Computed values

Within DFT-PBEsol, Ir1 Ni1 Pt1 Si3 (space group R3m) is found to have a bulk modulus of 158 GPa.

Within AM05, Au1 Fe1 I4 (space group I-4) (remark: not the ground state) is found to have a bulk modulus of 10 GPa.

Mo2 Ti1 (space group Cmcm) was studied in DFT-PBEsol, where its bulk modulus equals 212 GPa.

Within DFT-PBEsol, Pt1 Ti2 V2 (space group I4/mmm) is found to have a bulk modulus of 185 GPa.

Ag2 Ca1 Ge1 S4 (space group I222) was studied in PET-OMat-S (machine-learned potential), where its bulk modulus equals 30 GPa.

Ag1 Mg1 P1 (space group P4/nmm) was studied in DFT (LDA), where its bulk modulus equals 95 GPa.

Within DFT-PBEsol, MgGa2 (space group P6/mmm) is found to have a bulk modulus of 55 GPa.

Within hybrid DFT (HSE06), Al1 Cu1 Ni1 Zr1 (space group P-3m1) is found to have a bulk modulus of 142 GPa.